With harmonic transition-state theory on RPBE//rev-vdW-DF2, we obtain for CH₃OH* → CH₃O* + H* on Ru(0001) with 2.9 trimethylenemethane units per nm² preadsorbed (1.02 nm² cell, tmm: trimethylenemethane) a log10(kf/s⁻¹) at 200 °C of -5.9, a log10(kf/s⁻¹) at 300 °C of -3.0, a log10(kf/s⁻¹) at 400 °C of -1.0, a log10(k_rev/s⁻¹) at 300 °C, per site at unit coverages of 3.2 and a log10 of the reactive sticking coefficient at 300 °C, neglecting site blocking by the layer of -18.6.
Calculations on splitting of Mo(CH₂CHCH₂)₄* into Mo(CH₂CHCH₂)₃* and CH₂CHCH₂* on the (110) face of molybdenum with preadsorbed hydrogen at 11.4 × 10¹⁴ cm⁻² (1.75 nm² of surface per periodic cell) with harmonic transition-state theory on r2SCAN+rVV10//rev-vdW-DF2 (remark: the same calculation in rev-vdW-DF2 missed its lab check on clean surfaces' barriers; may be too fast, as any rise to the separated fragments isn't counted) yield a log10(kf/s⁻¹) at 200 °C of 1.6, a log10(kf/s⁻¹) at 300 °C of 3.6 and a log10(kf/s⁻¹) at 400 °C of 5.1.
With harmonic transition-state theory on r2SCAN+rVV10//rev-vdW-DF2, we obtain for the reaction Rh(CH2CHCH2)3* + O* → Rh(CH2CHCH2)2* + CH2CHCH2O* on Rh(111) (remark: the same calculation in rev-vdW-DF2 missed its lab check on barriers; a lower path, on which other bonds change too, may exist; the barrier may be far too high, as the path may not begin at the reactant's lowest pose; only an estimate, as no saddle converged; the slab's lower magnetic state isn't used) a lg(kf/s⁻¹) at 200 °C, site-normalised, unit coverages of 2.8, a lg(kf/s⁻¹) at 300 °C, site-normalised, unit coverages of 4.6 and a lg(kf/s⁻¹) at 400 °C, site-normalised, unit coverages of 5.8.
Calculations on the surface reaction CH₃CHCH₃_ads → CH₃CHCH₂_ads + H_ads on Ti₅Si₃(0001), Si/Ti termination with harmonic transition-state theory on RPBE//rev-vdW-DF2 (remark: the program warned about an electronic state; the barrier may be too low, as DFT didn't follow the whole path) yield a log10(kf/s⁻¹) at 200 °C of 4.7, a log10(kf/s⁻¹) at 300 °C of 6.1, a log10(kf/s⁻¹) at 400 °C of 7.1 and a log10(k_rev/s⁻¹) at 300 °C, per site at unit coverages of -2.4.
With harmonic transition-state theory on optB88-vdW//rev-vdW-DF2, we obtain for the surface reaction CH₂CH* → C₂H₂* + H* on aluminum-terminated D023-ZrAl₃(110) (remark: the same calculation in rev-vdW-DF2 missed its lab check on barriers) a log10(kf/s⁻¹) at 200 °C of 4.7, a log10(kf/s⁻¹) at 300 °C of 6.1, a log10(kf/s⁻¹) at 400 °C of 7.0 and a log10(k_rev/s⁻¹) at 300 °C, per site at unit coverages of 4.2.
Calculations on SiH₂OC(CH₃)(CHC(CH₃)(O))* → SiHOC(CH₃)(CHC(CH₃)(O))* + H* on Co(0001) with harmonic transition-state theory on RPBE//rev-vdW-DF2 (remark: the barrier may be far too high, as the path may not begin at the reactant's lowest pose) yield a log10(kf/s⁻¹) at 200 °C of 10.7, a log10(kf/s⁻¹) at 300 °C of 11.1, a log10(kf/s⁻¹) at 400 °C of 11.4 and a log10(k_rev/s⁻¹) at 300 °C, per site at unit coverages of 9.8.
With harmonic transition-state theory on RPBE//rev-vdW-DF2, we obtain for the reaction Ti(CH3)2Cp2* + H* → Ti(CH3)2(Cp)* + CpH* on Si/Ti-terminated C54-TiSi2(131) (axes a < b < c) (remark: the path may rise further; only an estimate, as no saddle converged) a lg(kf/s⁻¹) at 200 °C, site-normalised, unit coverages of 6.7, a lg(kf/s⁻¹) at 300 °C, site-normalised, unit coverages of 7.6, a lg(kf/s⁻¹) at 400 °C, site-normalised, unit coverages of 8.3 and a log10(k_rev/s⁻¹) at 300 °C, per site at unit coverages of 3.1.
With harmonic transition-state theory on r2SCAN+rVV10//rev-vdW-DF2, we obtain for the bond scission step c-[CH₂CH₂CH₂CH₂CH₂]* → c-[CH₂CH₂CH₂CH₂CH]* + H* on the Sc/Si termination of ScSi(010) (lattice constants c < a < b) (remark: the same calculation in rev-vdW-DF2 missed its lab check on barriers) a log10(kf/s⁻¹) at 200 °C of 2.8, a log10(kf/s⁻¹) at 300 °C of 4.6, a log10(kf/s⁻¹) at 400 °C of 5.8, a log10(k_rev/s⁻¹) at 300 °C, per site at unit coverages of 2.6 and a log₁₀ of the surface reaction probability per collision from the gas phase at 300 °C of -7.3.
With harmonic transition-state theory on r2SCAN+rVV10//rev-vdW-DF2, we obtain for the reaction Pt(CH3)3(Cp)* → Pt(CH3)2(Cp)* + CH3* on Si-terminated PtSi(011) (axes b < a < c) precovered with 17.7 Pt per nm² (1.58 nm² cell) (remark: the same calculation in rev-vdW-DF2 missed its lab check on clean surfaces' barriers; an adsorbed state may be short-lived; the barrier may be far too high, as the path may not begin at the reactant's lowest pose; may be too fast, as any rise to the separated fragments isn't counted) a log10(kf/s⁻¹) at 200 °C of 4.2, a log10(kf/s⁻¹) at 300 °C of 5.9 and a log10(kf/s⁻¹) at 400 °C of 7.1.
Calculations on the reaction SiH2Cl2* → SiH2Cl* + Cl* on Si-terminated MnP-type RhSi(011) (axes b < a < c) precovered with 4.4 PF3 per nm² (1.58 nm² of surface per periodic cell) with harmonic transition-state theory on r2SCAN+rVV10//rev-vdW-DF2 (remark: the same calculation in rev-vdW-DF2 missed its lab check on clean surfaces' barriers) yield a log10(kf/s⁻¹) at 200 °C of -3.2, a log10(kf/s⁻¹) at 300 °C of -0.7, a log10(kf/s⁻¹) at 400 °C of 1.1, a log10(k_rev/s⁻¹) at 300 °C, per site at unit coverages of -4.8 and a log10 of the reactive sticking coefficient at 300 °C, neglecting site blocking by the layer of -13.8.
With harmonic transition-state theory on rev-vdW-DF2, we obtain for SiH₂I₂* → SiHI₂* + H* on Ru/Si-terminated RuSi(110) (CsCl-type) with 5.1 I per nm² already adsorbed (0.97 nm² of surface per periodic cell) (remark: this method missed its lab check on clean surfaces' barriers) a log10(kf/s⁻¹) at 200 °C of 7.6, a log10(kf/s⁻¹) at 300 °C of 8.5, a log10(kf/s⁻¹) at 400 °C of 9.2 and a log10 of the reactive sticking coefficient at 300 °C, neglecting site blocking by the layer of -4.6.
With harmonic transition-state theory on optB88-vdW//rev-vdW-DF2, we obtain for the reaction SiH3CH3* → CH3* + SiH3* on Ni/Si-terminated NiSi(111) precovered with 1.3 iPr-amd per nm² (1.54 nm² cell, iPr-amd: N,N'-diisopropylacetamidinate) (remark: the same calculation in rev-vdW-DF2 missed its lab check on clean surfaces' barriers; an adsorbed state may be short-lived; only an estimate, as no saddle converged) a log10(kf/s⁻¹) at 200 °C of -4.2, a log10(kf/s⁻¹) at 300 °C of -1.6 and a log10(kf/s⁻¹) at 400 °C of 0.2.
With harmonic transition-state theory on optB88-vdW//rev-vdW-DF2, we obtain for the reaction SiCl₄* → SiCl₃* + Cl* on Si-terminated CoSi₂(111) precovered with 3.6 CO per nm² (1.12 nm² of surface per periodic cell) (remark: the same calculation in rev-vdW-DF2 missed its lab check on clean surfaces' barriers; may be too fast, as any rise to the separated fragments isn't counted) a log10(kf/s⁻¹) at 200 °C of -0.8, a log10(kf/s⁻¹) at 300 °C of 1.5, a log10(kf/s⁻¹) at 400 °C of 3.2 and a log10 of the reactive sticking coefficient at 300 °C, neglecting site blocking by the layer of -9.2.
Calculations on cyclo[C(CH₃)CH₂CH₂CHCH]* splitting into MeCpH* and H* on (100)-oriented Ir (MeCpH: 1-methylcyclopentadiene) with harmonic transition-state theory on RPBE//rev-vdW-DF2 yield a log10(kf/s⁻¹) at 200 °C of 11.8, a log10(kf/s⁻¹) at 300 °C of 12.0, a log10(kf/s⁻¹) at 400 °C of 12.2 and a log10(k_rev/s⁻¹) at 300 °C, per site at unit coverages of 4.9.
With harmonic transition-state theory on RPBE//rev-vdW-DF2, we obtain for the surface reaction AlH₂Cl_ads → AlHCl_ads + H_ads on RuAl(110), Al/Ru termination a log10(kf/s⁻¹) at 200 °C of 12.3, a log10(kf/s⁻¹) at 300 °C of 12.4, a log10(kf/s⁻¹) at 400 °C of 12.5 and a log₁₀ of the surface reaction probability per collision from the gas phase at 300 °C of 0.0.
With harmonic transition-state theory on optB88-vdW//rev-vdW-DF2, we obtain for the decomposition of surface-bound CH₃NH₂ to surface-bound CH₃ and NH₂ on aluminum-terminated Ni₂Al₃(101̄1) (remark: the same calculation in rev-vdW-DF2 missed its lab check on barriers) a log10(kf/s⁻¹) at 200 °C of -1.5, a log10(kf/s⁻¹) at 300 °C of 1.3, a log10(kf/s⁻¹) at 400 °C of 3.2, a log10(k_rev/s⁻¹) at 300 °C, per site at unit coverages of -14.3 and a log₁₀ of the surface reaction probability per collision from the gas phase at 300 °C of -4.3.
With harmonic transition-state theory on optB88-vdW//rev-vdW-DF2, we obtain for the reaction HfF₄* + SiH₃* → HfF₃* + SiH₃F* on Si-terminated HfSi(210) (axes b < c < a) (remark: the same calculation in rev-vdW-DF2 missed its lab check on barriers) a lg(kf/s⁻¹) at 200 °C, site-normalised, unit coverages of 2.4, a lg(kf/s⁻¹) at 300 °C, site-normalised, unit coverages of 4.3, a lg(kf/s⁻¹) at 400 °C, site-normalised, unit coverages of 5.6 and a log10(k_rev/s⁻¹) at 300 °C, per site at unit coverages of 10.1.
With harmonic transition-state theory on rev-vdW-DF2, we obtain for PtI₂* → PtI* + I* on Pt(111) (remark: this method missed its lab check on barriers) a log10(kf/s⁻¹) at 200 °C of 9.4, a log10(kf/s⁻¹) at 300 °C of 9.9, a log10(kf/s⁻¹) at 400 °C of 10.3 and a log10(k_rev/s⁻¹) at 300 °C, per site at unit coverages of 10.0.
With harmonic transition-state theory on rev-vdW-DF2, we obtain for the reaction TiO(CH3CH(CH3)O)3* → TiO(CH3CH(CH3)O)2* + CH3CH(CH3)O* on N/Ti-terminated TiN(100) (remark: this method missed its lab check on barriers) a log10(kf/s⁻¹) at 200 °C of -2.2, a log10(kf/s⁻¹) at 300 °C of 0.4, a log10(kf/s⁻¹) at 400 °C of 2.3 and a log10(k_rev/s⁻¹) at 300 °C, per site at unit coverages of 7.1.
With harmonic transition-state theory on r2SCAN+rVV10//rev-vdW-DF2, we obtain for SiHCl₃(a) → SiCl₃(a) + H(a) on Si-terminated TaSi₂(101̄2) predosed to a coverage of 17.7 Ta atoms/nm² (1.53 nm² of surface per periodic cell) (remark: the same calculation in rev-vdW-DF2 missed its lab check on clean surfaces' barriers; an adsorbed state may be short-lived; it may split as it lands; the layer has a lower arrangement that the search missed; the surface itself rearranges; the path may rise further; only an estimate, as no saddle converged; may be too fast, as any rise to the separated fragments isn't counted) a log10(kf/s⁻¹) at 200 °C of 9.7, a log10(kf/s⁻¹) at 300 °C of 10.1 and a log10(kf/s⁻¹) at 400 °C of 10.4.
With harmonic transition-state theory on r2SCAN+rVV10//rev-vdW-DF2, we obtain for the reaction Hf(NH3)(Cp)* → Hf(Cp)* + NH3* on Hf/N-terminated HfN(100) (remark: the same calculation in rev-vdW-DF2 missed its lab check on barriers; only an estimate, as no saddle converged) a log10(kf/s⁻¹) at 200 °C of 10.1, a log10(kf/s⁻¹) at 300 °C of 10.7, a log10(kf/s⁻¹) at 400 °C of 11.1 and a log10(k_rev/s⁻¹) at 300 °C, per site at unit coverages of 7.0.
With harmonic transition-state theory on RPBE//rev-vdW-DF2, we obtain for the reaction Al(CH₃)₂Cl* → Al(CH₃)Cl* + CH₃* on Al/Ni-terminated NiAl(110) precovered with 7.5 Cl per nm² (0.94 nm² of surface per periodic cell) (remark: the layer rearranges into a higher form than its reference, and a lower one may exist; an adsorbed state may be short-lived; only an estimate, as no saddle converged; may be too fast, as any rise to the separated fragments isn't counted; the reactant is unbound in this method, so this means little) a log10(kf/s⁻¹) at 200 °C of 3.3, a log10(kf/s⁻¹) at 300 °C of 4.8 and a log10(kf/s⁻¹) at 400 °C of 5.9.
Calculations on the bond-breaking step MoO(OH)Br₂* → MoOBr₂* + OH* on the Mo/Si-terminated (110) slab of tetragonal MoSi₂ with harmonic transition-state theory on r2SCAN+rVV10//rev-vdW-DF2 (remark: the same calculation in rev-vdW-DF2 missed its lab check on barriers) yield a log10(kf/s⁻¹) at 200 °C of 5.0, a log10(kf/s⁻¹) at 300 °C of 6.3, a log10(kf/s⁻¹) at 400 °C of 7.1 and a log10(k_rev/s⁻¹) at 300 °C, per site at unit coverages of 6.9.
Calculations on the reaction WO2(C2H5)Cl* → WO2Cl* + C2H5* on W(110) with harmonic transition-state theory on optB88-vdW//rev-vdW-DF2 (remark: the same calculation in rev-vdW-DF2 missed its lab check on barriers) yield a log10(kf/s⁻¹) at 200 °C of 6.0, a log10(kf/s⁻¹) at 300 °C of 7.2, a log10(kf/s⁻¹) at 400 °C of 8.0 and a log10(k_rev/s⁻¹) at 300 °C, per site at unit coverages of 4.3.